DFT results

Compound, Case, Method, Remark, ΔE of the conversion reaction [eV]
adsorbate-free rutile-type TiO2(110), "reaction Ti* + GeCl4(g) → [1 Ge in Ti's place]* + TiCl4(g) at a top Ti atom (originally bonded to 5 O), cell area 1.15 nm²", rev-vdW-DF2//r²SCAN+rVV10, not checked against measurements; sensitive to the slab's thickness, 0.92